Computed values

diffusive transport of Mn in a bulk bcc Mo matrix by r2SCAN meta-GGA (remark: this method missed its lab check) => activation energy of diffusion, E_a, with any defect formation energy included 4.36 eV
am-HfO2 with a surface OH concentration of 6.7 per nm², Cl atom (in Cl4Ta; bonded to Ta, and to Hf of the surface) of the adsorbed product of the step O-H* + TaCl5 → O-TaCl4* + HCl, coverage = 0.84/nm2 by PBEsol ΔSCF on r²SCAN+rVV10 geometries (remark: its lab check passed, but had no case like this; one small patch, and a learned potential made the glass; the product may have lower forms) => Cl 2p3/2 BE (vs. E_vac of the adsorbate-free surface, one-point calibration to experiment) 203.33 eV
clean m-ZrO2(-111), Cl atom (bonded to Mo, and to Zr of the surface; Cl-Mo 2.70 Å, Cl-surface Zr 2.56 Å) of intact adsorbed MoOCl4, coverage = 0.75/nm2 by r²SCAN on r²SCAN+rVV10 geometries (remark: partly dissociated, with a bond stretched by over 18%) => initial-state Bader charge of Cl (no core hole) -0.66 e, Cl Bader charge (core-hole state, incl. hole charge) 0.03 e, Bader electrons gained by the adsorbate upon core-hole creation (overestimates the charge transfer) 0.20
clean (110) surface of tungsten, surface W atom (bonded to 10 W, and to F of the adsorbate; level with the adsorbate-free surface's top heavy atom; one of 8 alike) beside the adsorbed product of the step WF4* → WF3* + F* (earlier: WF6 dissociates at its bond to F, then the fragment gives F to the face), coverage = 0.88/nm2 by r²SCAN+rVV10 (remark: the product may have lower forms) => d_min(W–W) 2.66 angstrom, longest W–W bond length 3.26 angstrom, W(surface)-F(adsorbate) bond distance 2.11 angstrom
GaSb (F-43m), interstitial Zn at the Sb core of the 30° Shockley partial, Burgers vector 1/6⟨112⟩, line along ⟨110⟩, glide plane (111), core structure: glide set, with its core atoms paired along the line, one defect per 17.3 Å of line by r2SCAN meta-GGA => shortest bond length of Zn at the dislocation core in the 0 charge state 2.52 angstrom, q_Löwdin(Zn) at the dislocation core, defect charge q = 0 1.10 e, separation between the most favourable binding site and the centre of the dislocation core in charge state 0 1.3 angstrom, excess Voronoi volume, in the undecorated dislocation core, of the lowest-energy site for defect charge 0 3.4 %
CHF3 adsorbed on Si(111), with one CH3 on each top Si atom, coverage 0.87 per nm², intact by RPBE-D3//r²SCAN+rVV10 (remark: not checked against measurements) => binding energy to the surface (negative if bound) -0.12 eV
wurtzite AlN (P6_3mc), gallium–germanium complex (Ga_Al–Ge_Al), charge 0, spin 1/2, about Cs symmetry, nucleus: Al with 4 N at 1.86 to 1.90 Å, 3.16 Å from the atom with the most spin, mean of 2 alike by HSE06 hybrid DFT (remark: this charge is never the stable one; rough, as it's sensitive to the k-mesh; the isotropic part lacks core polarization) => principal ²⁷Al hyperfine coupling of smallest magnitude 11.7 MHz, intermediate-magnitude principal component of A(²⁷Al) 12.2 MHz, principal ²⁷Al hyperfine coupling of largest magnitude 16.1 MHz
amorphous In-Zn-O with In:Zn = 1:5, O atom (bonded to 5 Zn; to 4 Zn without the defect; 3.49 Å from the defect) at an O vacancy (charge +2; the missing O was bonded to 4 Zn; nearest metals Zn at 2.0 Å, Zn at 2.1 Å, Zn at 2.3 Å, Zn at 2.5 Å and Zn at 3.3 Å) by LAK on r²SCAN geometries (remark: such values missed their lab check; a learned potential made the glass; includes a lasting rearrangement of the glass) => oxygen-17 quadrupolar coupling C_Q -2.81 MHz
amorphous Ga-Zn-O with Ga:Zn = 2:1, Ga atom (bonded to 4 O; 3.70 Å from the defect) at interstitial H (charge -1; as H on metal; nearest metals Zn at 1.6 Å, Ga at 1.9 Å, Ga at 2.9 Å, Ga at 2.9 Å and Ga at 3.0 Å) by HSE06 on r²SCAN geometries (remark: such values missed their lab check; a learned potential made the glass; usually not the lowest form at this charge) => ⁷¹Ga quadrupolar coupling constant C_Q 14.6 MHz
Ge(100)-(2×1) slab with one OH at the same end of every dimer in a row and one H at the opposite end, Cl atom (bonded to Ge of the surface; accepting an H bond from O) of reacted HfCl4 (split into Cl3HHfO (with OH from the slab, on O) and Cl (on Ge)), coverage = 0.78/nm2 by PBEsol ΔSCF on r²SCAN+rVV10 geometries (remark: not checked against measurements; other products may be lower) => Cl 2p3/2 core-electron binding energy shift (ΔCEBE) relative to Cl bound to Hf in an isolated HfCl4 molecule -2.73 eV
gas-phase reaction Ta(OH)Cl4 + H2O → Ta(OH)2Cl3 + HCl by PBE0-D3(BJ)//ωB97X-D3(BJ) (remark: the same calculation in ωB97M-V missed its lab check on transition metals' reaction enthalpies) => ΔH_rxn at 298 K 3.1 kJ mol⁻¹
(111) face of bare platinum, ordered monolayer of the sulfonic acid C18H38O3S (R-SO3H → RSO3* + ½ H2, R = octadecyl), molecular coverage 4.28 nm⁻², 2 per periodic cell by rev-vdW-DF2 (remark: this kind of calculation missed its lab check; includes a rearrangement of the surface) => film thickness from the topmost atom of the uncoated substrate to the topmost atom of the monolayer, ignoring hydrogen 20.2 angstrom